First-principles data

At the BEEF-vdW + harmonic transition-state theory on rescaled rev-vdW-DF2 geometries and vibrations level, the outward F diffusion step at the TiSi(210) surface terminated by Si and Ti (axes b < c < a, 1.0 F atoms/nm², from its most stable site up to 2.15 Å deep to that on the surface) (remark: not checked against measurements; a host atom moved far off its site) shows a base-10 logarithm of the rate constant in s⁻¹ at 200 °C of 8.7, a base-10 logarithm of the rate constant in s⁻¹ at 300 °C of 9.4 and a base-10 logarithm of the rate constant in s⁻¹ at 400 °C of 9.9.